- Pd3RhY4 in Pmm2: DFT (r2SCAN) mean Bader charge (Y) 1.64 e, mean Bader charge (Rh) -1.78 e, mean Bader charge (Pd) -1.59 e
- Zn3Ga2Se6O18 in P2_1/c: DFT (r2SCAN) mean Bader charge (Zn) 1.41 e, mean Bader charge (Ga) 2.06 e, mean Bader charge (Se) 2.11 e, mean Bader charge (O) -1.17 e
- Al5IrCr in P4/mmm: DFT (r2SCAN) mean Bader charge (Cr) 0.23 e, mean Bader charge (Ir) -4.88 e, mean Bader charge (Al) 0.93 e
- Y4C2BiS in P-6m2: DFT (r2SCAN) mean Bader charge (Y) 1.79 e, mean Bader charge (C) -2.32 e, mean Bader charge (Bi) -1.05 e, mean Bader charge (S) -1.48 e
- C10H18F6N4Si in P21/c: r²SCAN+rVV10 mean Bader charge (N) -1.33 e, mean Bader charge (H) 0.13 e, mean Bader charge (Si) 3.41 e, mean Bader charge (C) 0.48 e, mean Bader charge (F) -0.88 e
- Ta2Ra3O8 in R-3m: DFT (r2SCAN) mean Bader charge (Ra) 1.67 e, mean Bader charge (Ta) 2.74 e, mean Bader charge (O) -1.31 e
- GaNi6Se2 in I4mm: DFT (r2SCAN) mean Bader charge (Ni) 0.06 e, mean Bader charge (Ga) 0.46 e, mean Bader charge (Se) -0.42 e
- Fe3MgP2 in C2/m: DFT (r2SCAN) mean Bader charge (Mg) 1.67 e, mean Bader charge (Fe) 0.22 e, mean Bader charge (P) -1.17 e
- GaZn3Sc6 in P2_1/m: DFT (r2SCAN) mean Bader charge (Sc) 1.29 e, mean Bader charge (Zn) -1.82 e, mean Bader charge (Ga) -2.29 e
- AgScLa in P4/nmm: DFT (r2SCAN) mean Bader charge (La) 1.03 e, mean Bader charge (Sc) 1.36 e, mean Bader charge (Ag) -2.39 e
- ordered Rb1.5Na0.5PaTe3 in C2/m: r²SCAN+rVV10 mean Bader charge (Rb) 0.78 e, mean Bader charge (Na) 0.86 e, mean Bader charge (Pa) 1.94 e, mean Bader charge (Te) -1.18 e
- CoBr2·4H2O in P2_1/c: r²SCAN+U+rVV10 mean Bader charge (Co) 1.41 e, mean Bader charge (O) -1.23 e, mean Bader charge (H) 0.61 e, mean Bader charge (Br) -0.68 e
- Pt2Pd2P in Ccc2: DFT (r2SCAN) mean Bader charge (Pd) 0.06 e, mean Bader charge (Pt) -0.19 e, mean Bader charge (P) 0.25 e
- AlGaZn2Ba in I4mm: DFT (r2SCAN) mean Bader charge (Ba) 1.19 e, mean Bader charge (Zn) -0.44 e, mean Bader charge (Ga) -0.66 e, mean Bader charge (Al) 0.35 e
- Li4YOsO6 in C2: DFT (r2SCAN) mean Bader charge (Li) 0.90 e, mean Bader charge (Y) 2.18 e, mean Bader charge (Os) 2.21 e, mean Bader charge (O) -1.33 e
- CoCu3Cl2F6 in C2/m: r²SCAN+U mean Bader charge (Cu) 1.30 e, mean Bader charge (Co) 1.57 e, mean Bader charge (Cl) -0.50 e, mean Bader charge (F) -0.74 e
- AgNiLaGe2 in I-4m2: DFT (r2SCAN) mean Bader charge (La) 1.56 e, mean Bader charge (Ni) -0.24 e, mean Bader charge (Ag) -0.36 e, mean Bader charge (Ge) -0.47 e
- Zn3Au4 in R-3m: DFT (r2SCAN) mean Bader charge (Au) -0.47 e, mean Bader charge (Zn) 0.63 e
- GaAu3Cs3 in C2/m: DFT (r2SCAN) mean Bader charge (Cs) 0.71 e, mean Bader charge (Au) -0.83 e, mean Bader charge (Ga) 0.34 e
- MnAgBaCl6 in P-31c: r²SCAN+U+rVV10 mean Bader charge (Ag) 0.78 e, mean Bader charge (Ba) 1.63 e, mean Bader charge (Mn) 1.52 e, mean Bader charge (Cl) -0.66 e
- Bi3Pd5Ba2 in Ibam: r²SCAN+rVV10 mean Bader charge (Ba) 1.30 e, mean Bader charge (Pd) -0.54 e, mean Bader charge (Bi) 0.04 e
- ZnPd5Sc6 in Cmmm: DFT (r2SCAN) mean Bader charge (Sc) 1.58 e, mean Bader charge (Pd) -1.68 e, mean Bader charge (Zn) -1.06 e
- Mn7NaO12 in Im-3: r²SCAN+U mean Bader charge (Na) 0.89 e, mean Bader charge (Mn) 1.89 e, mean Bader charge (O) -1.18 e
- In4Mg4Ba5 in I4/m: DFT (r2SCAN) mean Bader charge (Ba) 0.98 e, mean Bader charge (Mg) 1.04 e, mean Bader charge (In) -2.26 e
- ordered Mg2PdIn0.5Al0.5 in P-6m2: DFT (r2SCAN) mean Bader charge (Mg) 1.48 e, mean Bader charge (Pd) -3.11 e, mean Bader charge (In) -0.36 e, mean Bader charge (Al) 0.64 e
- RhCoIO6 in P-31c: DFT (r2SCAN) mean Bader charge (Co) 1.50 e, mean Bader charge (Rh) 1.45 e, mean Bader charge (I) 3.40 e, mean Bader charge (O) -1.06 e
- Mo2Sr2N5 in Pmm2: DFT (r2SCAN) mean Bader charge (Sr) 1.54 e, mean Bader charge (Mo) 2.07 e, mean Bader charge (N) -1.44 e
- Ni6SbTe2 in I4mm: DFT (r2SCAN) mean Bader charge (Ni) -0.02 e, mean Bader charge (Sb) 0.28 e, mean Bader charge (Te) -0.07 e
- Ca2TaPt3Si4 in P-4m2: DFT (r2SCAN) mean Bader charge (Ca) 1.43 e, mean Bader charge (Ta) 1.12 e, mean Bader charge (Pt) -1.89 e, mean Bader charge (Si) 0.42 e
- Ti4TaNb2 in P-1: DFT (r2SCAN) mean Bader charge (Ti) 0.57 e, mean Bader charge (Ta) -0.95 e, mean Bader charge (Nb) -0.66 e
- Au3In2Ga in Cmcm: DFT (r2SCAN) mean Bader charge (Au) -0.71 e, mean Bader charge (In) 0.74 e, mean Bader charge (Ga) 0.64 e
- Mg2Fe3Sb in R-3m: DFT (r2SCAN) mean Bader charge (Mg) 1.56 e, mean Bader charge (Fe) -0.63 e, mean Bader charge (Sb) -1.25 e